formula, system, theory, remark, energy of reaction for ligand uptake [eV]
amorphous ZrF4 (a-ZrF4), "reaction Zr* + F* + Zn(C2H5)2(g) → Zr(C2H5)* + ZnF(C2H5)(g) at a top Zr atom (originally bonded to 6 F), cell area 1.39 nm²", RPBE//r²SCAN+rVV10, not checked against measurements; one site of one small amorphous model, 1.10
fluorine-terminated m-HfO2(-111) with a F surface density of 18.3 nm⁻², "reaction Hf(PMe3)* + PMe3(g) → Hf(PMe3)2* at a top Hf atom (originally bonded to 6 F; already out on the surface, 6.3 Å from its lattice site), for a reconstructed variant of the surface, lateral cell area 1.31 nm²", RPBE//r²SCAN+rVV10, "not checked against measurements; a state may be metastable; the surface has many rebuilt forms, and lower ones may exist; the surface is metastable, as it has a lower form", -0.34
HfF4(-111) facet, "reaction Hf(Me2amd)* + F* + H(Me2amd)(g) → Hf(Me2amd)2* + HF(g) (Me2amd = N,N'-dimethylacetamidinate) at a top Hf atom (originally bonded to 6 F), cell area 1.78 nm²", RPBE//r²SCAN+rVV10, not checked against measurements, 1.21
GaF3(01-12) at its fivefold site, "reaction GaBr* + F* + SiBr4(g) → GaBr2* + SiFBr3(g) at a top Ga atom (originally bonded to 5 F), 2.01 nm² cell", r²SCAN+rVV10, not checked against measurements; a state may be metastable, -0.39
α-AlF3(01-12) decorated with a single added AlF3 unit, "reaction Al(THF)* + THF(g) → Al(THF)2* at the added Al atom (originally bonded to 5 F), cell area 1.92 nm²", HSE06-D3(BJ)//r²SCAN+rVV10, not checked against measurements; a state may be metastable, -1.59